DFT results

A sheet of Sb4SeTe5 (space group C2/m) (2 layers) was studied in r²SCAN+D3(BJ), where its cleavage energy Ecl equals 0.33 J m-2. A neutral C vacancy (VC) in TaNbC2 (space group #166) (28-atom cell) was studied in PBEsol, where its density of states within about 0.4 eV of the Fermi energy equals 0.359 states/eV per atom. A (101) slab of CuO (space group #131) (7.6 Å film) was studied in PBEsol, where its work function equals 5.44 eV. Experimentally, CuO (C2/c) has a work function of 5.34 eV (photoemission). Within PBE, a sheet of TaSn2S3Se3 is found to have a unit-cell edge length a of 3.649 Å, a cell length b of 20.09 Å and a thickness between the outermost atoms of 3.349 Å. Ti3CoPd2Ge3 (space group #38) was studied in PBEsol, where its density of states within about 0.4 eV of the Fermi energy equals 0.748 states/eV per atom and its ΔE_mix vs. P31m TiPdGe and P31m TiCoGe equals 9.509 meV per atom. β-Si3N4 (space group P63/m) was studied in PBE0, where its calculated largest energy gap near the Fermi level equals 6.555 eV and its calculated energy of the lowest unoccupied state relative to the highest occupied state equals 6.555 eV. As measured, Si3N4 (amorphous) has a band gap of 5.0 eV (approximate value). A (111) slab of Ag3Pd (space group #221) (9.4 Å film) was studied in RPBE (remark: doubtful: it includes the strain energy of another functional's geometry), where its specific surface energy equals 0.79 J m-2. KNaI2 (space group R-3m) was studied in LDA, where its calculated lowest direct band-gap energy E_dir equals 3.913 eV. Within WC, a (100) slab of HfZrO4 (space group #4) (5.1 Å film) is found to have an ionization energy of 7.21 eV. Within r2SCAN, C substituting for B (3-fold site) in Ru2B3 (space group P63/mmc) (5.56% C) is found to have a density of states within about 0.4 eV of the Fermi energy of 0.234 states/eV per atom. Within PBEsol, Zr2SiGeO8 (space group #47) is found to have a hole eff. mass (directional harmonic avg.) of 2.382 m0. Within PBEsol, Ni-site Co (CoNi) (site 2 of 3) in Ni3PtSi4 (space group #6) (1 in 12) is found to have a density of states within about 0.4 eV of the Fermi energy of 0.278 states/eV per atom. Within MACE-MPA-0 (machine-learned potential), a (001) slab of Ni3Bi4 (space group #12) (5.4 Å film) is found to have a specific surface energy of 0.24 J m-2. Within PBE, neutral Si on the Ni site (SiNi) in HfCoNiSi2 (space group #119) (25-atom cell) is found to have an average displacement of first-nearest-neighbor atoms away from the defect site of 0.108 Å and a largest displacement of a host atom of 0.115 Å. The (11-20) surface of Al2O3 (space group R-3) (4.8 Å film) was studied in PBE, where its ionization energy equals 6.95 eV. Within PBEsol, a neutral Si-on-C antisite (site 1 of 2) in Si6Sn3GeC2 (space group P3) (36-atom cell) is found to have an average displacement of first-nearest-neighbor atoms away from the defect site of 0.337 Å and a largest displacement of a host atom of 0.345 Å. Within optB88-vdW, a (010) slab of Sr3P4 (space group #43) (8.6 Å film) is found to have a conduction band minimum below the vacuum level of 2.36 eV. Within PBE, a (001) slab of ZrTiO4 (space group #4) (5.1 Å film) is found to have a conduction band minimum below the vacuum level of 1.88 eV. A two-dimensional structure of TaSnS4 (space group #10) (1 layer) was studied in r²SCAN+D3(BJ), where its average distance from each atom to its closest neighbor equals 2.488 Å, its thickness between the outermost atoms equals 2.860 Å, its unit-cell edge length a equals 3.525 Å and its cell length b equals 6.461 Å. Within HSE06@PBE, a (111) slab of CaCl2 (space group #225) (15.3 Å film) is found to have a calculated bandgap energy of 6.47 eV. Experiment gives bulk CaCl2 (Pnnm) a band gap of 10.5 eV (single crystal, XPS and quantum yield). A neutral Re vacancy (VRe) in ReSTe (space group #119) (24-atom cell, from the pure elements) was studied in PBEsol (remark: doubtful: it includes the strain energy of another functional's geometry), where its energy of formation equals 2.41 eV. A (110) slab of cubic GaAs (6.1 Å film) was studied in PBE, where its conduction band minimum below the vacuum level equals 4.66 eV. When it is measured, the electron affinity is 4 eV ((110) face, disordered oxygen-covered surface, in UHV). A neutral Ge vacancy (VGe) in Hf2Ge (space group #140) (under -2% of biaxial strain in the (001) plane, 24-atom cell, Ge-rich) was studied in PET-OMat-S (machine-learned potential), where its energy of formation equals 2.76 eV. A (11-20) slab of rhombohedral GeSe (space group #160) (21.5 Å film) was studied in PBEsol, where its specific surface energy equals 0.39 J m-2.